Al4 Cu1 Ni3(110) slab [Im-3m, No. 229], spin-unpolarized; r2SCAN; surface energy per unit area: 1.62 J/m²
Ba1 Ga4 Ge1 Ir2 [I4/mcm, No. 140]; r2SCAN; volume: 22.4 Å^3/atom
F1 Li1 Mg16 Te31 Zn15(111) slab [Cm, No. 8]; r2SCAN; surface energy per unit area: 0.34 J/m²
Cs1 Ge1 Hf1 N3 Sc3 [Cmcm, No. 63]; PBEsol; bulk modulus K: 38 GPa